Relaxed structures from a DFT study of the ligand transfer F* + CCl4 → Cl* + CFCl3, which hands Cl to a top Hf atom (originally bonded to 5 F and 3 O) on fluorinated monoclinic HfO2(-111), with 18.3 F per nm²

They can include metastable forms and reference structures, such as a clean host or a free molecule. Learned potentials proposed many of the starting structures, and made any amorphous part.

A slab (CCl4F48Hf36O48), relaxed in r2SCAN+rVV10 with the first 48 atoms held:
137
Lattice="11.8704 0 0 -4.9449 11.0328 0 0 0 27.5" pbc="T T F"
F 9.338 1.95 6.002
F 3.736 5.632 6
F -1.868 9.308 6
F 6.496 1.331 6.55
F 0.893 5.012 6.549
F 7.156 8.689 6.55
F 2.478 2.904 6.79
F 8.741 6.584 6.793
F 3.136 10.257 6.793
F -0.059 2.375 6.91
F 6.208 6.051 6.912
F 0.603 9.726 6.913
F 7.902 3.656 7.112
F 2.297 7.333 7.113
F -3.308 11.009 7.113
F 10.588 0.273 7.436
F 4.982 3.952 7.436
F -0.624 7.63 7.437
O 4.238 0.622 7.831
Hf 9.644 2.478 7.787
O -1.368 4.301 7.831
Hf 4.039 6.155 7.787
O 4.898 7.978 7.832
Hf -1.566 9.832 7.786
Hf 6.326 0.195 8.047
Hf 0.721 3.875 8.045
Hf 6.986 7.552 8.046
Hf 3.796 2.488 8.232
Hf -1.809 6.166 8.234
Hf 4.457 9.844 8.233
F 8.348 0.873 8.5
F 2.743 4.551 8.499
F -2.862 8.229 8.502
Hf 0.484 0.349 8.714
Hf 6.749 4.027 8.713
Hf 1.143 7.705 8.713
F 1.806 2.053 8.871
O 5.873 2.157 8.941
F 8.072 5.729 8.873
O 0.267 5.835 8.941
F 2.467 9.407 8.875
O 6.533 9.512 8.942
O -0.677 2.062 9.205
O 5.588 5.74 9.205
O -0.017 9.419 9.206
O 8.494 3.226 9.455
O 2.889 6.904 9.455
O -2.716 10.583 9.456
O 3.811 2.912 10.173
O -1.794 6.59 10.172
O 4.471 10.27 10.171
O 6.6 0.202 10.479
O 0.998 3.88 10.482
O 7.261 7.556 10.477
O 0.211 0.251 10.815
O 6.476 3.929 10.815
O 0.871 7.605 10.815
Hf 5.503 1.972 11.09
Hf -0.101 5.65 11.09
Hf 6.163 9.327 11.088
O 4.211 0.419 11.274
Hf -0.293 2.311 11.298
O -1.394 4.097 11.269
Hf 5.973 5.988 11.297
O 4.87 7.774 11.264
Hf 0.367 9.666 11.297
O 9.632 1.684 11.537
Hf 8.529 3.471 11.514
O 4.026 5.361 11.536
Hf 2.925 7.149 11.512
O -1.58 9.038 11.533
Hf -2.683 10.823 11.512
Hf 8.342 0.132 11.716
Hf 2.739 3.807 11.72
Hf -2.869 7.486 11.716
O 1.761 1.848 11.989
O 8.025 5.529 11.989
O 2.418 9.208 11.988
O 7.245 1.904 12.331
O 1.641 5.581 12.338
O -3.969 9.256 12.33
O 4.434 2.864 12.645
O -1.173 6.544 12.638
O 5.09 10.217 12.638
O -0.262 2.553 13.353
O 6.004 6.235 13.352
O 0.394 9.902 13.353
O 2.643 0.032 13.606
O 8.918 3.728 13.608
O 3.319 7.412 13.6
F 0.167 0.05 13.936
O 2.367 3.614 13.857
F 6.437 3.734 13.933
O -3.237 7.3 13.857
F 0.832 7.406 13.938
O 3.026 10.976 13.857
Hf 1.489 1.753 14.086
Hf 7.757 5.437 14.088
Hf 2.152 9.112 14.088
F 5.505 1.208 14.309
F -0.115 4.896 14.308
F 6.156 8.573 14.314
Hf 4.45 3.285 14.582
Hf -1.161 6.963 14.575
Hf 5.104 10.639 14.574
Hf 7.521 1.899 14.769
Hf 1.913 5.575 14.753
Hf -3.691 9.257 14.764
O 9.613 1.474 14.966
Hf -1.408 3.3 15.038
O 4.001 5.155 14.951
Hf 4.854 6.978 15.028
O -1.601 8.829 14.976
Hf -0.75 10.654 15.029
F 3.264 1.804 15.349
F -2.356 5.509 15.381
F 3.91 9.184 15.38
F 0.338 2.118 15.692
F 6.597 5.796 15.692
F 0.998 9.482 15.692
F 8.328 3.385 15.912
F 2.707 7.068 15.895
F -2.897 10.745 15.911
F 5.808 2.85 15.998
F 0.17 6.539 16.011
F 6.438 10.218 16.011
F 1.735 4.416 16.23
F 7.371 0.744 16.256
F 8.017 8.106 16.253
F 4.511 0.155 16.816
F -1.085 3.834 16.82
F 5.174 7.516 16.813
Cl 3.584 2.556 18.374
Cl 3.98 5.422 18.525
C 3.2 4.025 19.301
Cl 1.453 4.261 19.351
Cl 3.831 3.85 20.945

A slab (CCl4F48Hf36O48), relaxed in r2SCAN+rVV10 with the first 48 atoms held:
137
Lattice="11.8704 0 0 -4.9449 11.0328 0 0 0 27.5" pbc="T T F"
F 9.338 1.95 6.002
F 3.736 5.632 6
F -1.868 9.308 6
F 6.496 1.331 6.55
F 0.893 5.012 6.549
F 7.156 8.689 6.55
F 2.478 2.904 6.79
F 8.741 6.584 6.793
F 3.136 10.257 6.793
F -0.059 2.375 6.91
F 6.208 6.051 6.912
F 0.603 9.726 6.913
F 7.902 3.656 7.112
F 2.297 7.333 7.113
F -3.308 11.009 7.113
F 10.588 0.273 7.436
F 4.982 3.952 7.436
F -0.624 7.63 7.437
O 4.238 0.622 7.831
Hf 9.644 2.478 7.787
O -1.368 4.301 7.831
Hf 4.039 6.155 7.787
O 4.898 7.978 7.832
Hf -1.566 9.832 7.786
Hf 6.326 0.195 8.047
Hf 0.721 3.875 8.045
Hf 6.986 7.552 8.046
Hf 3.796 2.488 8.232
Hf -1.809 6.166 8.234
Hf 4.457 9.844 8.233
F 8.348 0.873 8.5
F 2.743 4.551 8.499
F -2.862 8.229 8.502
Hf 0.484 0.349 8.714
Hf 6.749 4.027 8.713
Hf 1.143 7.705 8.713
F 1.806 2.053 8.871
O 5.873 2.157 8.941
F 8.072 5.729 8.873
O 0.267 5.835 8.941
F 2.467 9.407 8.875
O 6.533 9.512 8.942
O -0.677 2.062 9.205
O 5.588 5.74 9.205
O -0.017 9.419 9.206
O 8.494 3.226 9.455
O 2.889 6.904 9.455
O -2.716 10.583 9.456
O 3.811 2.912 10.17
O -1.794 6.593 10.171
O 4.472 10.267 10.175
O 6.604 0.204 10.484
O 0.995 3.88 10.477
O 7.26 7.559 10.479
O 0.21 0.251 10.817
O 6.477 3.926 10.816
O 0.871 7.607 10.815
Hf 5.502 1.972 11.09
Hf -0.102 5.65 11.088
Hf 6.164 9.328 11.093
O 4.212 0.419 11.269
Hf -0.293 2.311 11.296
O -1.397 4.098 11.264
Hf 5.972 5.989 11.295
O 4.871 7.774 11.272
Hf 0.37 9.666 11.299
O 9.63 1.683 11.536
Hf 8.531 3.47 11.511
O 4.025 5.361 11.531
Hf 2.923 7.147 11.513
O -1.577 9.039 11.537
Hf -2.68 10.825 11.514
Hf 8.346 0.126 11.722
Hf 2.737 3.81 11.714
Hf -2.866 7.487 11.715
O 1.762 1.852 11.984
O 8.025 5.53 11.984
O 2.422 9.203 11.99
O 7.245 1.901 12.343
O 1.637 5.581 12.33
O -3.964 9.258 12.332
O 4.431 2.867 12.636
O -1.175 6.538 12.638
O 5.092 10.215 12.652
O -0.261 2.565 13.347
O 5.997 6.22 13.35
O 0.402 9.909 13.354
O 2.652 0.051 13.606
O 8.911 3.727 13.605
O 3.308 7.396 13.606
F 0.169 0.062 13.922
O 2.365 3.625 13.855
F 6.435 3.727 13.941
O -3.239 7.296 13.853
F 0.827 7.404 13.941
O 3.027 10.967 13.861
Hf 1.491 1.761 14.078
Hf 7.754 5.437 14.081
Hf 2.151 9.108 14.09
F 5.487 1.224 14.311
F -0.111 4.895 14.318
F 6.163 8.556 14.308
Hf 4.441 3.286 14.576
Hf -1.164 6.959 14.575
Hf 5.114 10.637 14.59
Hf 7.524 1.904 14.73
Hf 1.912 5.578 14.765
Hf -3.686 9.254 14.765
O 9.609 1.477 14.932
Hf -1.413 3.302 15.037
O 3.999 5.154 14.975
Hf 4.854 6.976 15.031
O -1.594 8.83 14.957
Hf -0.748 10.657 15.037
F 3.243 1.833 15.38
F -2.358 5.5 15.377
F 3.923 9.168 15.372
F 0.334 2.125 15.682
F 6.606 5.803 15.689
F 0.999 9.476 15.695
F 8.323 3.366 15.908
F 2.7 7.071 15.907
F -2.875 10.735 15.912
F 5.761 2.878 16.017
F 0.163 6.543 16.017
F 6.507 10.189 15.979
F 7.316 0.761 16.225
F 1.747 4.428 16.256
F 8.049 8.088 16.251
F 4.508 0.15 16.821
F -1.09 3.83 16.819
F 5.165 7.489 16.821
Cl 9.361 0.189 18.075
Cl 0.145 1.167 18.72
Cl 6.459 9.39 19.04
C 5.832 11.026 19.171
Cl 10.225 0.303 20.823

A slab (CCl4F48Hf36O48), relaxed in r2SCAN+rVV10 with the first 48 atoms held:
137
Lattice="11.8704 0 0 -4.9449 11.0328 0 0 0 27.5" pbc="T T F"
F 9.338 1.95 6.002
F 3.736 5.632 6
F -1.868 9.308 6
F 6.496 1.331 6.55
F 0.893 5.012 6.549
F 7.156 8.689 6.55
F 2.478 2.904 6.79
F 8.741 6.584 6.793
F 3.136 10.257 6.793
F -0.059 2.375 6.91
F 6.208 6.051 6.912
F 0.603 9.726 6.913
F 7.902 3.656 7.112
F 2.297 7.333 7.113
F -3.308 11.009 7.113
F 10.588 0.273 7.436
F 4.982 3.952 7.436
F -0.624 7.63 7.437
O 4.238 0.622 7.831
Hf 9.644 2.478 7.787
O -1.368 4.301 7.831
Hf 4.039 6.155 7.787
O 4.898 7.978 7.832
Hf -1.566 9.832 7.786
Hf 6.326 0.195 8.047
Hf 0.721 3.875 8.045
Hf 6.986 7.552 8.046
Hf 3.796 2.488 8.232
Hf -1.809 6.166 8.234
Hf 4.457 9.844 8.233
F 8.348 0.873 8.5
F 2.743 4.551 8.499
F -2.862 8.229 8.502
Hf 0.484 0.349 8.714
Hf 6.749 4.027 8.713
Hf 1.143 7.705 8.713
F 1.806 2.053 8.871
O 5.873 2.157 8.941
F 8.072 5.729 8.873
O 0.267 5.835 8.941
F 2.467 9.407 8.875
O 6.533 9.512 8.942
O -0.677 2.062 9.205
O 5.588 5.74 9.205
O -0.017 9.419 9.206
O 8.494 3.226 9.455
O 2.889 6.904 9.455
O -2.716 10.583 9.456
O 3.81 2.912 10.171
O -1.794 6.592 10.172
O 4.472 10.268 10.171
O 6.601 0.203 10.481
O 0.996 3.878 10.479
O 7.261 7.557 10.478
O 0.211 0.251 10.816
O 6.477 3.928 10.816
O 0.87 7.605 10.815
Hf 5.503 1.973 11.089
Hf -0.102 5.65 11.088
Hf 6.164 9.326 11.088
O 4.211 0.42 11.272
Hf -0.293 2.31 11.298
O -1.394 4.097 11.267
Hf 5.972 5.989 11.297
O 4.871 7.774 11.267
Hf 0.368 9.666 11.298
O 9.63 1.684 11.536
Hf 8.53 3.472 11.513
O 4.025 5.361 11.535
Hf 2.923 7.147 11.513
O -1.579 9.04 11.536
Hf -2.681 10.826 11.514
Hf 8.344 0.128 11.714
Hf 2.736 3.808 11.717
Hf -2.868 7.487 11.715
O 1.76 1.85 11.991
O 8.024 5.531 11.986
O 2.418 9.204 11.987
O 7.245 1.903 12.338
O 1.638 5.579 12.331
O -3.966 9.259 12.331
O 4.431 2.867 12.638
O -1.176 6.541 12.638
O 5.095 10.216 12.638
O -0.263 2.551 13.354
O 6.001 6.231 13.353
O 0.396 9.904 13.355
O 2.65 0.046 13.611
O 8.92 3.733 13.602
O 3.313 7.405 13.606
O 3.028 10.968 13.844
F 0.171 0.047 13.944
O 2.365 3.619 13.859
F 6.436 3.731 13.937
O -3.24 7.301 13.856
F 0.831 7.402 13.938
Hf 1.489 1.756 14.091
Hf 7.755 5.437 14.085
Hf 2.149 9.109 14.089
F 5.486 1.215 14.302
F -0.114 4.892 14.31
F 6.157 8.572 14.321
Hf 4.445 3.282 14.575
Hf -1.162 6.959 14.574
Hf 5.102 10.634 14.575
Hf 7.519 1.894 14.743
Hf 1.91 5.572 14.769
Hf -3.69 9.255 14.766
O 9.606 1.47 14.952
Hf -1.414 3.296 15.036
O 4.002 5.15 14.969
Hf 4.853 6.974 15.035
O -1.602 8.828 14.971
Hf -0.748 10.653 15.037
F 3.25 1.828 15.383
F -2.364 5.512 15.381
F 3.907 9.182 15.382
F 0.328 2.112 15.696
F 6.604 5.796 15.693
F 0.989 9.463 15.693
F 8.324 3.37 15.9
F 2.708 7.062 15.908
F -2.891 10.739 15.915
F 5.782 2.854 16.006
F 0.173 6.534 16.01
F 6.431 10.224 16.02
F 7.336 0.714 16.206
F 1.753 4.421 16.257
F 8.015 8.108 16.258
F 4.52 0.155 16.821
F -1.064 3.873 16.797
F 5.17 7.499 16.819
Cl 9.504 1.373 18.598
Cl 6.654 1.479 19.138
Cl 8.204 3.919 19.1
C 8.217 2.2 19.522
Cl 8.558 2.017 21.249
